DFT results

Calculations on Cu on C's site in NbC (Fm-3m) (rich limits set by the pure elements or spontaneous vacancies, ignoring other compounds) with r2SCAN meta-GGA (remark: not checked against measurements) yield a solution energy (Nb-rich, Cu from bulk Cu) of 2.54 eV and a solution energy (C-rich, Cu from bulk Cu) of 2.60 eV.
With r2SCAN meta-GGA, we obtain for an In atom (bonded to 6 O at 2.13 to 2.45 Å) in amorphous indium gallium oxide with an atomic In:Ga ratio of 3:1 (sample 2, generated by quenching, no defect introduced) (remark: such values missed their lab check, which had only other elements; a learned potential made the glass) a quadrupole coupling C_Q of ¹¹⁵In of -108 MHz and a field-gradient asymmetry η of 0.79.
With ωB97M-V//ωB97X-D3(BJ), we obtain for the gas-phase dissociation CMe2 → CMe + CH3 (remark: not checked against measurements; a ground state's spin is unsure) a bond dissociation energy at 0 K of 3.57 eV.
With r2SCAN meta-GGA, we obtain for a Si dangling bond (backed by two Si and one O) near the interface of HfSiO4 on Si(001) (0.6 Å into the Si from interface 2, the lower (001) face of Si against HfSiO4, total charge +1, reaction: Si-H + H in a bond of the channel → bare Si + H2) (remark: one path at one site in one model; the same calculation in HSE06 missed its lab check) an energy of the initial state relative to the neutral dangling bond alone, H2 in the gas and a hole at the valence edge of Si of -0.76 eV, an energy of the transition state relative to the neutral dangling bond alone, H2 in the gas and a hole at the valence edge of Si of 0.73 eV and an energy of the final state relative to the neutral dangling bond alone, H2 in the gas and a hole at the valence edge of Si of -0.03 eV.
With r2SCAN meta-GGA, we obtain for an O atom (bonded to 4 Zn; 2.89 Å from the defect) at interstitial H (charge -1; as a hydroxyl; nearest metals Ga at 2.4 Å, Ga at 2.5 Å, Zn at 2.6 Å, Zn at 2.7 Å and In at 2.8 Å) in amorphous In-Ga-Zn-O (In:Ga:Zn = 1:3:2) (remark: not checked against measurements; a learned potential made the glass; metals trap two of the electrons, and in HSE06 such forms are almost never as stable as charge +1; without the cell's charged background, about 0.2 eV higher per unit of positive charge; with the core hole its sign may differ) an initial-state O 1s binding-energy shift (relative to its element's mean in the defect-free film) of -0.29 eV and an initial-state O 1s binding-energy shift (relative to the same atom without the defect) of -0.03 eV.
With PBEsol ΔSCF on r2SCAN+rVV10 geometries, we obtain for a Cl atom (in CH4Cl2HfN; bonded to Hf; one of 2 alike) of the adsorbed product of the step O-HfCl3* + MeNH2 → O-HfCl2(NHMe)* + HCl (earlier: HfCl4 binds at O-H and loses Cl as HCl) on OH-terminated α-cristobalite SiO2(101) bearing 4.9 single Si–OH groups per square nanometer (adsorbed at a surface density of 0.61 × 10¹⁴ per cm²) (remark: its lab check passed, but had no case like this; the product may have lower forms) a core-level Cl 2p3/2 binding energy (from the vacuum level of the adsorbate-free surface, calibrated to one measured line) of 204.75 eV.
Calculations on the reaction Hacac → acac* + H* (by O-H scission; Hacac = acetylacetone (enol)) on bare Ru(0001) (1.01 nm² cell, gas at 10 Pa) with transition-state theory on rev-vdW-DF2//r2SCAN+rVV10 (remark: this method missed its lab check on sticking probabilities; assumes that the H is carried off; with estimated vibrations) yield a log10 of the net rate per site in s⁻¹, ignoring competing reactions (150 °C) of 2.8, a log10 of the net rate per site in s⁻¹, ignoring competing reactions (250 °C) of 4.2, a log10 of the net rate per site in s⁻¹, ignoring competing reactions (350 °C) of 3.9 and a log10 of the net rate per site in s⁻¹, ignoring competing reactions (450 °C) of 3.1.
With binary-encounter-Bethe (BEB) theory on Hartree-Fock orbitals with an ωB97M-V threshold, we obtain for gaseous Ta(NH2)5 (name: pentaamidotantalum) (remark: not checked against measurements; Hartree-Fock's electronic state may differ from DFT's) a peak total electron-impact ionization cross section of 17.6 Å² and an electron energy at the peak of the ionization cross section of 78 eV.
Calculations on the initial uptake of bis(ethylcyclopentadienyl)ruthenium after the inhibitor ethanol (100 Pa; a layer with a one-molecule gap in each cell wherever it stays) on bare Co(0001) against SiOCH (modelled by methylated amorphous SiO2 with 2.8 Si-CH3 and 1.4 OH per nm²) (partial pressure of the precursor: 10 Pa) with transition-state theory on r2SCAN+rVV10 (no better than guessing on published processes) (remark: this method missed its lab check on sticking probabilities; first steps on ideal surfaces, not a film's selectivity; one patch of a glass that a learned potential made; the slab may have a lower form; this approach missed its lab check on selectivity; uptake on Co(0001) is rough; uptake on SiOCH is rough) yield a log10 of the uptake rate on Co(0001) over that on SiOCH (250 °C) of 5.9 and a log10 of the uptake rate on Co(0001) over that on SiOCH (350 °C) of 4.1.
With r2SCAN molecular dynamics, we obtain for the Ge knock-on in Ge (#227) (PKA coordinated by 4 Ge, 144-atom supercell, 0 K, recoil direction [-1 -0.32 -0.49], 54° from the direction to a bonded neighbor, impact parameter 0.6 Å with the Ge atom 4.7 Å ahead, single trajectory, PKA energy 14.3 eV) a kinetic energy of the struck atom (at 58.34 fs) of 3.59 eV, a kinetic energy of the struck atom (at 91.8 fs) of 1.39 eV, a kinetic energy of the struck atom (at 133.47 fs) of 0.27 eV, a kinetic energy of the struck atom (at 200.97 fs) of 0.26 eV, a kinetic energy of the struck atom (at 298.44 fs) of 0.27 eV and a kinetic energy of the struck atom (at 447.39 fs) of 0.06 eV.
Calculations on the gas-phase reaction SnCl3(StBu) → SnCl3 + StBu with PBE0-D3(BJ) yield a Sn-S distance to the leaving ligand in the reactant of 2.356 Å, a total Wiberg-Mayer bond order to the leaving ligand of 0.96, a relaxed force constant of the bond that breaks of 210 N/m, a Bader charge on the leaving ligand in the reactant of -0.27 e and an electronic dissociation energy to unrelaxed fragments of 282 kJ/mol.
With ωB97M-V/SMD//B3LYP-D4, we obtain for F⁻-mediated splitting of GeH2(SiH3)-OH (SiGe model cluster) at its Ge–O bond under aqueous conditions (1 M etchant, 3 more waters treated explicitly, associative channel) (remark: this method missed its lab check; the change with temperature is unreliable; rough, as its top isn't a saddle) a Gibbs energy barrier at 80 °C (largest rise from the reactants or any minimum reached first) of 93.9 kJ/mol and a log10 of the Eyring rate per bond in s⁻¹ (80 °C, 1 mol/L of etchant) of -1.0.
With scalar-relativistic LDA, we obtain for the Ne–Zn pair (neutral atoms, isolated) (lowest state found, E(AB) − E(A) − E(B)) (remark: not checked against measurements) an interaction energy (1.6 Å apart) of 3.008 eV, an interaction energy (1.8 Å apart) of 1.408 eV, an interaction energy (2 Å apart) of 0.673 eV, an interaction energy (2.2 Å apart) of 0.310 eV, an interaction energy (2.4 Å apart) of 0.126 eV and an interaction energy (2.6 Å apart) of 0.035 eV.
Calculations on a suspended (100)-oriented film, 0.71 nm in thickness, of CoSi2 (#225) (5 atomic planes, both outermost planes Si, [011] transport at 300 K) with RPBE on rescaled r2SCAN geometries (remark: not checked against measurements) yield a ballistic conductance per width of 6.18 G₀/nm, a ballistic conductance per cross-sectional area of 0.667 ×10¹⁵ S/m², a ratio to the bulk's ballistic conductance per area of 0.852 and a ratio to the bulk's conductivity (at the same constant relaxation time) of 0.763.
With ωB97M-V//r2SCAN+rVV10, we obtain for the reaction NH3(g) → NH2* + H* (dissociative adsorption; NH2 goes to the Ga atom and H to the N atom) at two bonded surface atoms (bare Ga and bare N) on clean GaN(10-10) under −3.0% biaxial strain (periodic surface cell, 1.24 nm²) (remark: not checked against measurements) an adsorption energy before reaction (negative if bound) of -1.72 eV and a reaction energy (from the separated reactants to the product) of -2.57 eV.
Calculations on the binding of the C7H5O2⁻ anion to [Ni(H2O)6]²⁺ yielding [Ni(C7H5O2)(H2O)5]⁺ + H2O in water (ligand, in any protonation state: benzoate) with r2SCAN-D4/SMD//B3LYP-D4 with no outer waters (remark: the same calculation in ωB97M-V/SMD missed its lab check; the method's mean absolute error on like measurements is 8.8 log units) yield a log10 of the binding constant at 25 °C of 9.0.
Calculations on Si2H6(ads) → SiH3SiH2(ads) + H(ads) on Mo(110) at a (CH3)3CN precoverage of 2.9 nm⁻² (cell cross-section 1.75 nm^2) with RPBE//rev-vdW-DF2 (remark: it may split as it lands; the saddle is mainly another motion than the bond's breaking; the reactant is unbound in this method, so this means little) yield an activation barrier from the adsorbed reactant of 0.74 eV.
Calculations on gaseous TaOF (name: fluorooxotantalum) with ωB97M-V without VV10//ωB97X-D3(BJ) (remark: not checked against measurements; spin-contaminated) yield a mean static electronic polarizability of 9.05 Å³.
Calculations on ZrO2 in the antipolar Pbca phase with Sn substituting on 3.12% of cation sites and uncompensated V_O on 3.12% of O sites (no applied stress, one SQS realization with cell contents Zr31SnO62) with r2SCAN meta-GGA (remark: not checked against measurements) yield an energy relative to the polar Pca21 phase of 0.3 meV per formula unit.
With r2SCAN ΔSCF on r2SCAN+rVV10 geometries, we obtain for a C atom (bonded to O and 2 C) of intact adsorbed acetone on (2×2) phase of fcc-site O on Ir(111) at 1/4 ML coverage (adsorbed at a surface density of 0.98 × 10¹⁴ per cm²) a core-level C 1s binding energy (from the Fermi level, calibrated to one measured line) of 286.01 eV.
Calculations on the 180° domain wall on (10-10) in wurtzite Al0.926Sc0.037Y0.037N (the zigzag inversion boundary IDB*, one random arrangement of 216 sites) with r2SCAN+rVV10 (remark: not checked against measurements) yield a wall energy of 220 mJ/m² and a mean barrier for the wall to move one step, held flat of 523 mJ/m².
Calculations on one He atom in amorphous Al3O3N (at one cell's bottleneck, in a ring of 5 Al, 1 N and 4 O atoms, centred 1.67 Å from the nearest atom of the undisturbed glass, closest contact He to O 2.00 Å) with r2SCAN+rVV10 (remark: a learned potential made the glass) yield a length of the hop over the barrier of 6.2 Å, a largest net move of an atom of the glass in the hop over the barrier of 0.2 Å, a barrier of that single hop from its shallower side (at coarser settings) of 0.73 eV and a barrier of that single hop from its deeper side (at coarser settings) of 1.23 eV.
With rev-vdW-DF2, we obtain for Al(N(CH3)2)2Cl adsorbed on the Al-terminated Al3Ti(110) surface (remark: this method missed its lab check) an adsorption energy (negative if bound) of -2.83 eV and a formation energy (against Al(s), CH4(g), NH3(g), HCl(g) and H2(g)) of -0.65 eV.
Calculations on the Ne–Ba pair (neutral atoms, isolated) (lowest state found, E(AB) − E(A) − E(B)) with scalar-relativistic r2SCAN (remark: not checked against measurements; the basis may hold a barely bound electron too tightly) yield an interaction energy (0.35 Å apart) of 2792.6 eV.